Within r2SCAN+rVV10, SrO2 (space group Pnma) is found to have a calculated density of 4.46 g cm⁻³, a formation energy ΔEcp relative to the most competing phases of 28 meV atom⁻¹ and an E_coh per atom of 4.69 eV/atom. When SrO2 (I4/mmm) is measured, the density is 4.78 g/cm³.
La2Ni3Rh (space group R-3m) was studied in r²SCAN, where its calculated density equals 9.16 g cm⁻³, its formation energy ΔEcp relative to the most competing phases equals 42 meV atom⁻¹, its E_coh per atom equals 4.95 eV/atom and its DOS(EF) equals 0.67 per eV per atom.
Within r2SCAN+rVV10, the holmium iron boride HoFe4B (space group P6/mmm) is found to have a calculated density of 8.61 g cm⁻³ and a DOS(EF) of 0.37 per eV per atom.
Within r²SCAN, the Sc-Ni-Ir compound Sc4NiIr2 (space group I4/mmm) is found to have a calculated density of 8.23 g cm⁻³, a formation energy ΔEcp relative to the most competing phases of 66 meV atom⁻¹, an E_coh per atom of 5.78 eV/atom and a DOS(EF) of 0.55 per eV per atom.
Within r²SCAN, YRhSi (space group Pnma) is found to have a calculated density of 6.77 g cm⁻³, a formation energy ΔEcp relative to the most competing phases of -8 meV atom⁻¹, an E_coh per atom of 5.85 eV/atom and a DOS(EF) of 0.42 per eV per atom.
Within r2SCAN+rVV10, BeGeAsP (space group Cc) is found to have a calculated density of 4.22 g cm⁻³, a formation energy ΔEcp relative to the most competing phases of 3 meV atom⁻¹ and an E_coh per atom of 3.93 eV/atom.
Within r2SCAN+rVV10, MgHfN2 (space group I41/amd) is found to have a calculated density of 8.66 g cm⁻³, a formation energy ΔEcp relative to the most competing phases of -157 meV atom⁻¹ and an E_coh per atom of 6.30 eV/atom.
Within r2SCAN+rVV10, bcc vanadium is found to have a calculated density of 6.42 g cm⁻³, a formation energy ΔEcp relative to the most competing phases of -1 meV atom⁻¹, an E_coh per atom of 4.91 eV/atom and a DOS(EF) of 1.65 per eV per atom. Experimentally, V (Im-3m) has a density of 6.11 g/cm³ (bcc) and a cohesive energy of 5.33 eV per atom (sublimation energy).
Within r²SCAN, the thallium vanadium sulfide TlVS2 (space group Amm2) is found to have a calculated density of 6.69 g cm⁻³, a formation energy ΔEcp relative to the most competing phases of 88 meV atom⁻¹, an E_coh per atom of 4.03 eV/atom and a DOS(EF) of 0.43 per eV per atom.
high-temperature hexagonal barium aluminate was studied in r²SCAN, where its calculated density equals 4.07 g cm⁻³, its formation energy ΔEcp relative to the most competing phases equals -20 meV atom⁻¹ and its E_coh per atom equals 6.26 eV/atom. As measured, BaAl2O4 (P63) has a density of 3.99 g/cm³.
Ti8C3N4 (space group R-3m) was studied in r²SCAN, where its calculated density equals 5.08 g cm⁻³, its formation energy ΔEcp relative to the most competing phases equals 26 meV atom⁻¹, its E_coh per atom equals 6.79 eV/atom and its DOS(EF) equals 0.26 per eV per atom.
the lutetium cadmium oxide Lu2CdO4 (space group Fd-3m) was studied in r²SCAN, where its calculated density equals 8.54 g cm⁻³, its formation energy ΔEcp relative to the most competing phases equals 52 meV atom⁻¹ and its E_coh per atom equals 6.08 eV/atom.